Simulation summary

crystal & symmetry & case & theory & remark & electron effective mass [m_0] & experiment \\
\hline
beta-cristobalite-type GeO$_2$ & I-42d, No. 122 & - & DFT (PBEsol) & - & 0.49 & - \\
β-Li$_3$Sb & - & +0.8% equibiaxial strain in (001) & r2SCAN meta-GGA & doubtful: the differences between the cells may be largely numerical noise or rounding & 0.37 & - \\
Cs$_4$H$_3$F & Pm-3m, No. 221 & - & DFT (PBEsol) & - & 0.42 & - \\
KAsS$_2$ & R-3m, No. 166 & - & r²SCAN+rVV10 & - & 0.24 & - \\
NaCl-type BaS & - & -1% equibiaxial strain in (001) & DFT (PBE) & doubtful & 0.43 & - \\
Ga$_2$HgSe$_4$ & I-4, No. 82 & at the lattice parameters of HgGa$_2$S$_4$ & DFT-LDA & - & 0.10 & - \\
zinc-blende SiC & - & under uniaxial strain of -1% in the [110] direction & rSCAN & - & 0.29 & unstrained SiC (zincblende, F-43m): electron mass 0.31 m_e \\
GaScN$_2$ & R-3m, No. 166 & - & DFT (PBEsol) & - & 0.49 & - \\
ZnSe & - & biaxially strained by +2.25% in the (001) plane, cell otherwise fixed & DFT (PBE) & - & 0.09 & unstrained ZnSe (F-43m): electron mass 0.147 m_e (single crystal, polaron mass, two-photon magnetoabsorption) \\
antifluorite Na$_2$S & - & - & DFT (PBEsol) & - & 0.28 & - \\
layered CoLiO2 & - & external pressure of 5 GPa & DFT-LDA & - & 1.58 & - \\
zinc-blende BN & - & biaxially strained by +2% in the (001) plane, cell otherwise fixed & GLLB-SC & - & 0.40 & - \\
rock-salt SrSe & Fm-3m & - & r²SCAN+D3(BJ) & - & 0.39 & - \\
Ca$_2$PI & R-3m, No. 166 & -0.8% equibiaxial strain in (11-20) & mBJ & doubtful & 0.51 & - \\
rock-salt NaBr & - & - & DFT (PBEsol) & - & 0.31 & - \\
HfSiC2 & R3m & on the lattice of TiSiC2 & DFT-LDA & doubtful & 0.45 & - \\
AlB$_2$N$_3$ & I-4m2, No. 119 & -0.8% equibiaxial strain in (001) & revPBE & - & 0.44 & - \\
Cu2O & Pn-3m & - & LDA (VWN) & - & 0.95 & electron mass 1 m_e \\